Within r²SCAN+rVV10, Bi replacing Sn (BiSn) (next to 6 S) in SnSSe (P3m1) (site fraction 1/8) is found to have an a-axis lattice constant of 3.778 Å, a cell length c of 12.17 Å, a mean dopant-site bond length (CN = 6) of 2.730 Å and a relative change in mean atomic volume of 1.359 %.
Within PBEsol, a neutral N-site vacancy (VN) (site 5 of 6) in InAl₂N₃ (Cm) (supercell size: 36 atoms, reference: pure elements) (remark: doubtful: it includes the strain energy of another functional's geometry) is found to have an E_form of 4.4 eV.
Na₂TaNbO₆ (P4/mmm) was studied in PBEsol, where its bulk modulus K equals 201 GPa.
A neutral S-site vacancy (VS) in Bi₄SeS (P-3m1) (36-atom supercell) was studied in vdW-DF2, where its DOS within ~0.4 eV of E_F equals 0.349 states/eV per atom.
Within PBEsol, Cd₄Zn₄Se₃Te₅ (Pm) is found to have a mean atomic volume of 29 Å³/atom.
N substituting for Se (6-fold site) in a sheet of Sb2SeTe2 (1 in 4) was studied in PBE+D3(BJ), where its calculated largest gap near E_F equals 0.521 eV and its calculated electronic gap between occupied and empty levels equals 0.000 eV.
Within PBE, a (11-20)-oriented surface of SnSi₃ (R3m) (slab thickness 12.2 Å, H-passivated) is found to have an electron affinity (EA) of 3.6 eV.
Within vdW-DF-cx, WMoIrCoCu₄ (Amm2) (remark: doubtful: it includes the strain energy of another functional's geometry) is found to have an energy of mixing ΔE_mix (reference states: WMoIrCo₅ and WMoIrCu₅, both in space group Amm2) of 35.06 meV/atom.
A (100)-oriented surface of In₅P₃Sb₂ (Imm2) (d_slab = 8.6 Å) was studied in r2SCAN, where its γ_surf equals 0.5 J m-2.
Within PBE, a (100)-oriented surface of SiGeN₂O (P2₁) (d_slab = 19.3 Å) is found to have a VBM depth below vacuum of 6.8 eV.
Ga₄Sb₂AsP (P-42m) was studied in PBEsol, where its bulk modulus K equals 62 GPa.
Within HSEsol, the (110) surface of SnS2 (I-42d) (9.5 Å film) is found to have a calculated band gap of 2.3 eV. Measurements on bulk SnS2 (hexagonal, P-3m1) find a band gap of 2.3 eV.
Within r2SCAN, neutral interstitial N (Nᵢ) in Hf₃Ge₂ (P4/mbm) (30-atom supercell) is found to have a DOS within ~0.4 eV of E_F of 0.449 states/eV per atom.
Within PBE, In₂AlGaO₆ (Pm) is found to have a density of 6.045 g/cm3, an average distance from each atom to its closest neighbor of 1.973 Å, an a-axis lattice constant of 5.742 Å, a unit-cell parameter b of 3.313 Å, a cell length c of 6.391 Å and an angle between the a and c axes of the conventional cell of 107.4 °.
Al substituting for Hg (site 3 of 3) in Cd2Hg3Te5 (R3m) (16.7% Al) was studied in revPBE+D3(BJ) (remark: doubtful), where its total magnetization of the cell equals 0.280 Bohr magnetons and its max. atomic spin moment m_s equals 0.208 Bohr magnetons.
A (100)-oriented surface of RuCuAl₄ (P4/nmm) (d_slab = 4.1 Å) was studied in PBE+rVV10L, where its calculated band gap equals 0.0 eV.
Within PBE, LiGe (I4₁/a) is found to have a DOS within ~0.4 eV of E_F of 0.165 states/eV per atom.
Within PET-OMat-S (machine-learned potential), a (101)-oriented surface of Hf₂Ga (I4/mcm) (d_slab = 8.3 Å) is found to have a γ_surf of 1.8 J m-2.
A (10-10)-oriented surface of wurtzite BP (d_slab = 8.3 Å) was studied in SevenNet-0+D3(BJ) (machine-learned potential), where its γ_surf equals 1.6 J m-2.
Within HSE06@PBE, a two-dimensional structure of BiAsSeTe₂ (R3m) (1 layer thick) is found to have a calculated band gap of 1.3 eV.
Within LDA, a (001)-oriented surface of Ni₂Cu₅ (C2/m) (d_slab = 14.9 Å) is found to have an electron work function of 5.0 eV.
Within PBEsol, the (001) surface of AgCuSn (I4/mmm) (6.4 Å film) (remark: doubtful: the k-mesh, or the interpolation on it, may be too coarse) is found to have an electron work function of 4.1 eV.
A two-dimensional structure of Ga₂SeS was studied in PBE (remark: doubtful), where its VBM depth below vacuum equals 6.2 eV.
Within r2SCAN, Li₂TaNbO₆ (R3) is found to have a mean atomic volume of 11 Å³/atom.
Sn substituting for Nb in Ti2NbN3 (I4/mmm) (1 in 5) was studied in MACE-MPA-0 (machine-learned potential), where its substitution energy E_sub equals 4.5 eV.
A (110)-oriented surface of MnFePdNi (P4mm) (d_slab = 3.8 Å) was studied in PBEsol, where its electron work function equals 4.7 eV.
Pt (Fm-3m) was studied in RPBE, where its DOS within ~0.2 eV of E_F equals 1.769 states/eV per atom and its Fermi velocity averaged over the Fermi surface equals 4.343 10⁵ m/s.
A (001)-oriented surface of rock-salt HfN (d_slab = 18.2 Å) was studied in WC (remark: doubtful: it includes the strain energy of another functional's geometry), where its γ_surf equals 1.7 J m-2.
Within r2SCAN, a neutral Ge-site vacancy (VGe) (site 3 of 3) in Nb₂Mo₂Ge₃Si₅ (Amm2) (supercell size: 36 atoms, reference: pure elements) is found to have an E_form of 2.6 eV.
Within r2SCAN, a neutral Hf-site vacancy (VHf) (site 3 of 3) in Hf₃Zr (Pmm2) (32-atom supercell) is found to have a DOS within ~0.4 eV of E_F of 0.843 states/eV per atom.
PdNiSi2 (Pmn21) was studied in PBEsol, where its lowest zone-center optical phonon frequency (negative if imaginary) equals 110.3 cm-1.
Bi₂InSbS₆ (Cm) was studied in PBE+D3(BJ), where its hole eff. mass (directional harmonic avg.) equals 0.609 m_e.